compound, symmetry, system, functional, remark, result
ordered Ge0.5Si0.5C, "Ama2, no. 40", "(100)-oriented surface, 7.9 Å film", DFT (PBEsol), -, specific surface energy 0.43 J/m^2
Au1 Ba6 Pt2, "P-31m, no. 162", "neutral Ba vacancy (V(Ba)), 27-atom cell", hybrid DFT (HSE06), doubtful, density of states within about 0.4 eV of the Fermi energy 0.531 states/eV per atom
Co2 Sc5, "C2/c, no. 15", "(001)-oriented surface, 12.6 Å film", DFT (r2SCAN), -, density of states within about 0.2 eV of the Fermi energy 1.004 states/eV per atom
Rh2CoAl3, P4/mmm, "neutral Co vacancy, 24-atom cell", DFT-LDA, -, density of states within about 0.4 eV of the Fermi energy 0.337 states/eV per atom; net spin magnetic moment per cell 0.000 μ_B; largest atomic spin magnetic moment 0.000 μ_B